Calculated properties

compound; case; theory; remark; result
adsorbate-free Si(111) 2×2 reconstruction with adatoms and rest atoms; etch step CF3I(g) → CF3 (on 1 Si) + I (on 1 Si) (CF3I breaking its C-I bond), 1.54 nm² cell; HSE06-D3(BJ)//r2SCAN+rVV10; not checked against measurements; "reactant adsorption energy before reaction (negative means binding) -0.57 eV; ΔE from the separated reactants to the product -3.40 eV"
silanol-terminated SiO2(101) in the α-cristobalite structure, αOH = 4.9 OH/nm² (single silanols only); "reaction O-SiHCl2* + OH → O-SiHCl(OH)* + Cl (ligand's substitution by a radical; following O-H* + SiHCl3 → O-SiHCl2* + HCl; the grafted Si is bonded to one O of the surface), 1.63 nm² cell"; HSE06-D3(BJ)//r2SCAN+rVV10; "not checked against measurements; an electron probably moves on adsorption; the surface has already gained unpaired spins"; reactant adsorption energy (negative if bound) -1.10 eV